Computed values

Experimentally, YScO3 (amorphous) has a band gap of 6.0 eV (film). Calculations on Co_{Sc} in orthorhombic perovskite YScO₃ (1 in 8) with r2SCAN+rVV10 yield a theoretical max. energy gap near E_F of 2.155 eV and a theoretical electronic gap between occupied and empty levels of 2.155 eV.
When undoped GeO2 (hexagonal, quartz type, P3121) is measured, the band gap is 6.6 eV. With HSE06, we obtain for Te_{Ge} in quartz-type GeO₂ (1 in 9) a theoretical max. energy gap near E_F of 4.561 eV and a theoretical electronic gap between occupied and empty levels of 4.561 eV.
In the lab, OsP4 (P21/c) shows a band gap of 0.4 eV (r, CdP4 type, powder, 300 to 500 K, thermal gap, twice the resistivity activation energy, resistivity vs temperature). With HSE06, we obtain for alpha-OsP4 (space group P21/c) a theoretical max. energy gap near E_F of 1.265 eV and a theoretical electronic gap between occupied and empty levels of 1.265 eV.
Calculations on neutral V_{S} (site 1 of 3) in Hg₂Zn₂S₃Se (space group No. 6) (32-atom cell) with HSE06 yield a theoretical max. energy gap near E_F of 1.919 eV and a theoretical electronic gap between occupied and empty levels of 1.919 eV.